Task: estimate the DD-r2SCAN result for lanthanum at the calcium position (LaCa) in calcium difluoride in No. 225 (spin-polarized, total moment 1 μB at charge state 0 and 0 μB at charge state -1, not the lowest-energy structure but a metastable one at charge state -1) (remark: a lower electronic state was found; such values missed their lab check).
Answer: emission FWHM at 0 K for hole capture in charge state -1 0.62 eV

Q: What does ωB97M-V//ωB97X-D3(BJ) give for the gas-phase dissociation La(NH2)(NMe2)2 → La(NMe2)2 + NH2 (remark: not checked against measurements)?
A: The bond dissociation energy D_0 is 4.06 eV.

Task: estimate the RPBE on r2SCAN geometries result for a single interstitial Sn atom in a-W$_2$C (initially placed in the largest voids and relaxed, averaged over sites) (remark: the same calculation in r2SCAN missed its lab check; a learned potential made the glass; an estimate, as the glass settled further at some sites; single hops understate the barrier to diffusion).
Answer: dissolution energy at the saddle point of the lowest-barrier hop, relative to bulk Sn 5.50 eV

Task: estimate the B3LYP-D4/C-PCM result for the transition state in the aqueous cleavage of the In-O bond of In(OH)F(H2O)-OIn(OH)2(H2O) (a cluster model of In2O3) by acid hydrolysis with H3O⁺ (3 further explicit waters, etchant at 1 mol/L, hydrolysis; at this point: In-O breaks).
Answer: imaginary frequency (absolute value) 66 cm⁻¹

Task: estimate the HSE06 on r2SCAN geometries result for an In atom (bonded to 5 O at 2.03 to 2.57 Å) in amorphous In-Ga-Zn oxide (In:Ga:Zn = 2:1:3) (defect-free, quenched sample 6) (remark: such values missed their lab check, which had only other elements; a learned potential made the glass).
Answer: ¹¹⁵In NMR quadrupolar coupling parameter C_Q -294 MHz

Task: estimate the one-shot HSE06 on r2SCAN+rVV10 orbitals and geometries result for an unsupported (211) nanosheet comprising 5 cationic layers of antipolar Pbca-ZrO$_2$ (indexed with a = 10.1 Å, b = 5.3 Å, c = 5.1 Å, clean slab biaxially strained by +1.5%) (remark: not checked against measurements; it may have no barrier to the lower form; only metastable).
Answer: surface energy (mean of both faces, relative to the equally strained crystal) 1.2 J m-2 and formation energy from unstrained monoclinic (P21/c) bulk 429.8 meV per cation

Q: What does ωB97M-V/SMD//B3LYP-D4 with 12 explicit outer waters give for the [Rh(C$_3$H$_4$N$_2$)(H$_2$O)$_5$]3+ cation in aqueous media (octahedral, singlet, ligand bound by 1 ring N, protonated at ring N; ligand, in any protonation state: imidazole)?
A: The sum of IAO charges on the outer-shell water molecules is 0.85 e.

Task: estimate the optB86b-vdW result for a two-layer PtSSe on PtSe$_2$ heterostructure in the AbC BaC stacking, with S-Pt-Se sequence from the bottom in the top layer (site order bottom to top, uppercase = anion, coherently strained layers) (remark: not checked against measurements).
Answer: potential step ΔV (upper minus lower vacuum) 362.2 mV, rigid-layer shear (C) mode frequency 19.8 cm⁻¹ and interlayer breathing mode frequency in the rigid-layer approximation 29.2 cm⁻¹

Q: What does PBEsol on r2SCAN geometries give for Sc in solid solution in hafnium metal in No. 194 (remark: the same calculation in r2SCAN missed its lab check on differences between solutes)?
A: The equilibrium E$_a$ for diffusion via vacancies, from the ground-state site is 3.30 eV.

Q: What does r2SCAN give for an In atom (bonded to 5 O; 2.63 Å from the defect) at interstitial H (charge +1; as a hydroxyl; nearest metals Ga at 2.4 Å, In at 2.6 Å, Ga at 2.7 Å, Zn at 2.9 Å and Ga at 3.2 Å) in amorphous In-Ga-Zn oxide (In:Ga:Zn = 1:3:2) (remark: such values missed their lab check, which had only other elements; a learned potential made the glass)?
A: The ¹¹⁵In NMR quadrupolar coupling parameter C_Q is -347 MHz and the asymmetry η$_Q$ of the quadrupole coupling tensor is 0.04.

Q: What does RPBE ΔSCF on r2SCAN+rVV10 geometries give for a surface Co atom (bonded to 9 Co, and to Mo of the adsorbate; 0.1 Å below the adsorbate-free surface's top heavy atom) beside the adsorbed product of the step MoO2Cl2 → MoO2Cl* + Cl* on clean Co(0001) surface (1.19 nm⁻² coverage) (remark: its lab check passed, but had no case like this; the product may have lower forms; about the mean of a spin-split line)?
A: The ΔBE(Co 2p3/2) vs. the substrate peak is 0.18 eV.

Q: What does LAK on r2SCAN geometries give for a Ga atom (neighbours O at 1.79, 1.82, 1.84 and 1.90 Å; nearest metal In at 2.83 Å; 2.52 Å from the defect) at an O vacancy (charge +2; the missing O was bonded to 2 In, 1 Ga and 1 Zn; nearest metals Zn at 2.0 Å, Ga at 2.5 Å, In at 2.6 Å, In at 2.7 Å and Ga at 2.8 Å) in amorphous In-Ga-Zn oxide (In:Ga:Zn = 2:1:2) (remark: such values missed their lab check; a learned potential made the glass)?
A: The ⁷¹Ga quadrupole coupling constant (C_Q) is 18.0 MHz and the asymmetry η$_Q$ of the quadrupole coupling tensor is 0.85.

Task: estimate the rev-vdW-DF2 result for MoO$_2$Br$_2$* → MoO$_2$Br* + Br* on Mo(321) already carrying 5.4 × 10¹⁴ Al adatoms/cm² (A = 1.11 nm²).
Answer: d(Mo–Br) at the transition state for the bond being cleaved 3.32 Å, imaginary frequency of the transition state (magnitude, rigid slab) 73 cm⁻¹, Q$_{ads}$^TS (Bader, net) -3.33 e and zero-point energy correction to the forward activation energy -0.02 eV

Q: What does r2SCAN with a full core hole give for an O atom (of a hydroxyl; neighbours Zn at 1.99 Å (which has 4 O), Zn at 2.13 Å (4 O), In at 2.29 Å (6 O); H at 0.989 Å; 0.99 Å from the defect) at interstitial H (charge +1; as a hydroxyl; nearest metals Zn at 2.5 Å, Zn at 2.5 Å, In at 2.7 Å, In at 2.9 Å and Zn at 3.1 Å) in amorphous In-Zn-O with In:Zn = 1:2 (broadening of 1 eV, energy axis shifted so the ZnO peak matches experiment) (remark: not checked against measurements; a learned potential made the glass; includes a lasting rearrangement of the glass)?
A: The X-ray absorption cross-section σ at O K-edge peak 1 of 3 is 0.90 Mb, the O K-edge XAS intensity at the top of peak 2 of 3 (as a cross section) is 1.59 Mb and the O K-edge XAS peak height (absolute cross section, 3rd of 3 peaks) is 0.44 Mb.

Task: estimate the transition-state theory on rev-vdW-DF2//r2SCAN+rVV10 result for the etch step (*O)2(*S)SiF + H(g) → (*O)2SiHF + *S• (H• breaking the Si-S back bond, from the Si side; S in place of one of the site's O neighbours) on α-cristobalite SiO$_2$(101) slab terminated by 4.9 single Si–OH groups per nm² of surface (in-plane cell area of 1.63 nm²) (remark: r2SCAN+rVV10 missed its lab check on barriers; a lower path may exist; semilocal DFT tends to lower or remove radicals' barriers).
Answer: log10 reaction rate (s⁻¹ per free site, from gas, 1 Torr, 25 °C) 0.1, log10 reaction rate (s⁻¹ per free site, from gas, 1 Torr, 250 °C) 2.1 and log10 reaction rate (s⁻¹ per free site, from gas, 1 Torr, 600 °C) 3.1

Q: What does harmonic transition-state theory on rev-vdW-DF2 give for SiH$_2$I$_2$* dissociation to SiH$_2$I* and I* on the Co/Si-terminated CoSi(100) surface at a preadsorbed Co coverage of 20.5 nm⁻² (A = 1.17 nm²) (remark: this method missed its lab check on clean surfaces' barriers; an adsorbed state may be short-lived; further bonds break past the saddle)?
A: The log10 of the reverse rate constant in s⁻¹ at 300 °C, per site at unit coverages is -9.9.

Task: estimate the RPBE on r2SCAN+rVV10 geometries result for one Cr atom on free-standing monolayer 1H-MoS2 with two S vacancies, one in each face and as close as they can be, at 4% biaxial tension (remark: not checked against measurements; assumes that the spin changes freely).
Answer: ΔE‡ for passage through the sheet, relative to the landing site 1.89 eV

Q: What does ωB97M-V//ωB97X-D3(BJ) give for the gas-phase dissociation YCl3(thf)⁺ → YCl3⁺ + THF (thf: tetrahydrofuran) (remark: not checked against measurements)?
A: The reaction energy for dissociation at 0 K is 2.51 eV.

Q: What does HSE06 give for C on Hf's site near the interface of monoclinic HfO2(001) on amorphous SiO2 (0.4 Å into the monoclinic HfO2 from interface 2, at a site bonded to 7 O) (remark: one site in one model; includes a wider rearrangement of the stack; its depth differs with its charge; this method missed its lab check; includes rebonding)?
A: The ΔQ (0/-2) is 12.2 amu^½ Å.

Q: What does rev-vdW-DF2 give for the band of the scissor of NH2 bonded to Hf and Si (mixed with the scissor of NH2 bonded to Si; one mode per cell) at the reacting site after the step N-H* + Hf(NMe2)4 → N-Hf(NMe2)3* + HNMe2 on β-Si$_3$N$_4$(10$\bar{1}$0) with NH$_2$ and NH coverages of 4.5 and 4.5 nm⁻² (simulation cell of 1.3 nm²) (remark: not checked against measurements; the product may have lower forms)?
A: The IR intensity per cell with the field normal to the surface is 1.5 km/mol.

Task: estimate the r2SCAN+rVV10//rev-vdW-DF2 result for the dissociation step *IrH(PF$_3$)$_4$ → *IrH(PF$_3$)$_3$ + *PF$_3$ on P/Ir(111) with 5.0 P atoms per nm² already on the surface (A = 1.61 nm²) (remark: this method puts whole depositions too far uphill; the surface itself rearranges; the layer rearranges into a higher form than its reference, and a lower one may exist).
Answer: reaction energy with each species adsorbed separately -1.50 eV

Task: estimate the HSE06 on r2SCAN geometries result for an O atom (bonded to 4 In; 3.36 Å from the defect) at an O vacancy with one H 2.6 Å away (charge -1; as H on metal; the missing O was bonded to 3 In and 1 Zn; the metals nearest to the vacant site are Ga at 1.7 Å, In at 1.7 Å, In at 2.5 Å, In at 2.9 Å and Zn at 3.2 Å) in amorphous In-Ga-Zn-O (In:Ga:Zn = 4:1:1) (remark: such values missed their lab check; a learned potential made the glass; metals trap two of the electrons, and in HSE06 such forms are almost never as stable as charge +1).
Answer: electric quadrupole coupling constant C_Q of the O-17 nucleus -2.26 MHz

Q: What does RPBE give for Cl diffusion along the coincidence interface between Cu (111) and the O-terminated (0001) face of α-quartz SiO$_2$ (4:1 heterointerface supercell, azimuthal angle 0°, misfit strain of 2.8% and 2.8% accommodated in SiO$_2$) (remark: the same calculation in r2SCAN missed its lab check; an idealized interface; may depend on the cell's width)?
A: The activation energy difference relative to bulk diffusion, along the easiest direction is 0.24 eV and the activation energy in the easiest direction minus the bulk value, plus the segregation energy is -1.78 eV.

Task: estimate the RPBE//rev-vdW-DF2 result for RuF5* → RuF4* + F* over RuSi(110) in the CsCl structure type, Ru/Si-terminated, carrying 7.2 CH3/nm² (surface cell area 0.97 nm²) (remark: the surface itself rearranges; the layer rearranges into a higher form than its reference, and a lower one may exist; the saddle has no imaginary mode on a rigid slab; the saddle is mainly another motion than the bond's breaking).
Answer: E$_a$ from the adsorbed reactant 0.47 eV

Q: What does HSE06 give for interstitial oxygen near the interfaces of a HfO$_2$/SiO$_2$ bilayer dielectric on Si(110) (in amorphous SiO$_2$, 1.1 Å from interface 1 (SiO$_2$ on the top Si(110) surface), bonded to 2 Si for q = 0 and 2 Si for q = -2) (remark: one site in one model; shallow levels aren't counted; the defect moves or rebonds away from this site)?
A: The thermodynamically stable charge state across the entire band gap of Si is 0.00 e.

Task: estimate the r2SCAN+rVV10 result for the etch step *Ga + *AsH2 + HBr(g) → *Ga-Br + AsH3(g) (HBr turning AsH2 into AsH3; once the site has reacted with 2 HBr) on clean (110) facet of GaAs (in-plane cell area of 1.35 nm²) (remark: its k-points omit Γ, so the gap may be too wide).
Answer: position of the slab's highest filled level prior to reaction, with the vacuum level set to zero -5.82 eV, position of the slab's lowest empty level prior to reaction, with the vacuum level set to zero -4.11 eV and highest occupied energy level of the slab relative to vacuum after the reaction step and removal of any gaseous product -6.06 eV

Q: What does PBEsol on HSE06 geometries give for the arsenic–hydrogen complex (As$_{\mathrm{Ge}}$–H$_{\mathrm{i}}$) in rutile germanium(IV) oxide in No. 136 (charge +1, spin 1/2, about C1 symmetry, nucleus: As with 6 O at 1.80 to 2.21 Å, part of the defect and with the most spin) (remark: this charge is never the stable one; the isotropic part lacks core polarization; in a test radical the isotropic part was over 25% off the all-electron value)?
A: The A$_{iso}$(⁷⁵As) is 6245 MHz and the ⁷⁵As anisotropic hyperfine constant b (A∥ = a + 2b) is 23.1 MHz.

Q: What does DD-PBE0 give for Cl on O's site in amorphous InGaZnO4 of low density (5.53 g/cm³) (mean over sites) (remark: a learned potential made the glass; not checked against measurements; some of its traps are shallow in r2SCAN, and may ionise in a larger cell)?
A: The (1+/1-) defect level below the bottom of the conduction band is 0.05 eV.

Task: estimate the HSE06 result for V_O–S complex near the a-Al$_2$O$_3$/a-InGa$_3$Zn$_2$O$_8$ interface (0.7 Å from interface 1 on the amorphous Al$_2$O$_3$ side) (remark: one site in one model; a metastable level; the passivant doesn't stay bonded at the defect; includes a wider rearrangement of the stack; an unsure charge correction; its depth differs with its charge; this method missed its lab check).
Answer: +5/+4 trap level above the valence band edge of amorphous InGa$_3$Zn$_2$O$_8$ 1.33 eV

Task: estimate the HISS result for interstitial H in amorphous In2O3 (in cells of 150 atoms) (mean over sites) (remark: a learned potential made the glass; leaves out levels buried in the valence band, so may be too shallow).
Answer: filled Kohn-Sham level of H relative to the conduction band minimum, charge -1 -2.21 eV

Q: What does PBE0-D3(BJ)/SMD//B3LYP-D4 give for the reaction in water in which H$_2$O$_2$, acting with HF, oxidizes the Ge–Si bond of GeH(SiH$_3$)$_2$-SiH$_3$ (a molecular model of SiGe) (3 more H2O in the explicit shell, preassociated etchant at 1 mol/L, alternative to the lowest route, oxidation in one elementary step) (remark: this method missed its lab check; ωB97M-V's barriers for Ge and SiGe are far above those from measured etch rates)?
A: The effective activation Gibbs energy at 25 °C (maximum rise above the lowest preceding minimum, reactants included) is 116.2 kJ mol⁻¹.

Q: What does HSE06 give for zirconium at the zinc position (ZrZn) in ZnMgSe$_2$ in No. 115 (ordered alloy)?
A: The distance between Zr and its nearest neighbor Se in the +2 charge state is 2.54 Å, the magnitude of the Zr displacement from its lattice site for defect charge +2 is 0.01 Å, the distance between Zr and its nearest neighbor Se in the +1 charge state is 2.60 Å, the magnitude of the Zr displacement from its lattice site for defect charge +1 is 0.01 Å, the distance between Zr and its nearest neighbor Se in the 0 charge state is 2.66 Å and the magnitude of the Zr displacement from its lattice site for defect charge 0 is 0.01 Å.